Calculated properties

Compound & Symmetry & System & Method & Mean bond length at the Sb site for 7-fold coordination [Å] & Mean bond length at the As site for 7-fold coordination [Å] \\
\hline
Mg$_3$SbAs & P2/m & 1 + 1 superlattice & PBEsol & 2.900 & 2.817 \\